First-principles data

- monoclinic InFeY (C2/m), at 4 GPa: DFT (PBEsol) unit-cell parameter a 12.72 Å, unit-cell parameter b 3.765 Å, c lattice constant 5.018 Å, crystallographic density D$_x$ 7.370 g/cm^3, ⟨d$_{NN}$⟩ 2.488 Å, minimum first-shell coordination distance d$_{min}$ of In 2.657 Å
- Cu2CdIn2Se5 (Cm), +1.6% biaxial strain in the (001) plane: r2SCAN meta-GGA unit-cell parameter a 22.00 Å, unit-cell parameter b 4.229 Å, c lattice constant 5.733 Å, crystallographic density D$_x$ 5.585 g/cm^3, ⟨d$_{NN}$⟩ 2.487 Å, minimum first-shell coordination distance d$_{min}$ of In 2.597 Å
- trigonal InY$_3$Mg$_2$ (P$\bar{3}$m1): MGGAC calculated energy gap 0.00 eV
- trigonal CrCdTlI$_6$ (P312): HSE06 hybrid DFT calculated energy gap 1.59 eV
- tetragonal Ga$_2$Ni$_{12}$MoTa (I4/mmm): r2SCAN meta-GGA crystallographic density D$_x$ 10.17 g/cm^3, ⟨d$_{NN}$⟩ 2.515 Å, unit-cell parameter a 5.069 Å, c lattice constant 14.24 Å, average distance from the Mo site to its 12 nearest neighbors 2.524 Å
- cubic SnTe$_2$ (tin ditelluride) (Pa$\bar{3}$), +3% biaxial strain in the (111) plane, other dimensions held: HSE06 hybrid DFT (remark: doubtful) calculated E$_g$^dir 0.545 eV
- FeB-type manganese monoboride, -0.75% uniaxial strain along [010]: r2SCAN meta-GGA magnetic moment 1.01 Bohr magnetons per atom [lab value: unstrained MnB (Pnma): saturation moment per atom 0.96 μB (extrapolated to 0 K)]
- rhombohedral GaTlF$_6$ (R$\bar{3}$), on the lattice of InGaF6: DFT (PBEsol) Voigt–Reuss–Hill shear modulus 24.01 GPa, Young's modulus E in the Hill approximation 58.21 GPa, C11 59.42 GPa, C12 2.08 GPa, C13 32.76 GPa
- tetragonal SnBa$_4$F$_{10}$ (I4/m): PET-MAD-S 1.6 (machine-learned potential) cell volume per atom 19.0 Å^3/atom
- tetragonal CuAgCs$_2$Br$_6$ (I4/mmm): PET-MAD-S 1.6+D3(BJ) (machine-learned potential) heat of formation -1.28 eV atom⁻¹
- triclinic Al$_5$Ag$_4$ (P$\bar{1}$): DFT-LDA DOS near E$_F$ (about ±0.2 eV) 0.297 states/eV per atom
- tetragonal GaPt$_6$Nb (P4/mmm): DFT (PBEsol) lowest zone-center optical phonon frequency (negative if imaginary) 78.79 cm⁻¹